According to r2SCAN-D4//ωB97X-D3(BJ), the gas-phase dissociation SiMe2(tBu) → SiMe(tBu) + CH3 (remark: not checked against measurements) has a BDE at 0 K of 2.84 eV. According to r2SCAN+rVV10, the reaction O-[C3H9Si]* + HfCl4 → O-HfCl3* + [C3H9Si]Cl at a full inhibitor layer of (dimethylamino)trimethylsilane (bound by SiMe3(NMe2) + H* → SiC3H9* + C2H7N; 3.4 per nm²) on amorphous InGaZnO4 with 6.9 OH per nm² (1.16 nm² cell) (remark: one patch of a glass that a learned potential made; the slab has a lower form) has a Bader charge of the reacting O atom at the transition state of -1.31 e, a Bader charge of the reacting Si atom at the transition state of 2.92 e, a Bader charge of the reacting Hf atom at the transition state of 2.50 e and a Bader charge of the reacting Cl atom at the transition state of -0.74 e. At the LAK on r2SCAN geometries level, an O atom (bonded to 3 Ga at 1.91 to 1.95 Å) in amorphous oxide of Ga and Zn in the atomic ratio 5:1 (sample 1, generated by quenching, no defect introduced) (remark: such values missed their lab check; a learned potential made the glass; the sign means little, as η is near 1) shows a ¹⁷O quadrupole coupling constant (C_Q) of -3.41 MHz. According to PBE0-D3(BJ), the gas-phase reaction CuCp(NH3) → CuCp + NH3 has a length of the Cu-N bond to the dissociating ligand before dissociation of 1.940 Å, a total Wiberg-Mayer bond order to the dissociating ligand of 0.39, a k_rel (relaxed force constant) of the bond undergoing dissociation of 151 N/m, a Σq_Bader over the atoms of the leaving ligand, reactant state of 0.13 e and an electronic dissociation energy to frozen fragments of 154 kJ mol⁻¹. At the r2SCAN+rVV10 level, the reaction O-Hf(NEtMe)3* + H2O → O-Hf(NEtMe)2(OH)* + HNEtMe (co-reactant's ligand exchange; following O-H* + Hf(NEtMe)4 → O-Hf(NEtMe)3* + HNEtMe; the grafted Hf is bonded to two O of the surface) on hydroxylated m-ZrO₂(1̄11) (4.5 bridging OH nm⁻²) (1.33 nm² surface cell) shows a length of the newly formed Hf-O bond in the product of 1.95 Å. At the r2SCAN level, 3R-Nb₂CS₂ (remark: without dispersion, so weakly bound layers or chains may lie too far apart) shows an a (hexagonal axes) of 3.292 Å and a cell dimension c referred to hexagonal axes of 26.585 Å. At the rev-vdW-DF2 level, the splitting of an adsorbed C₂H₂ molecule into 2 CH adspecies on Ru(0001) (remark: this method missed its lab check) shows an activation barrier relative to the adsorbed reactant of 0.80 eV and a transition-state energy referenced to the vapor-phase reactant of -2.42 eV. At the ωB97X-D3(BJ) level, gaseous SiCl(CH3)2(N(CH3)2) shows a magnitude of the dipole moment of 2.15 D.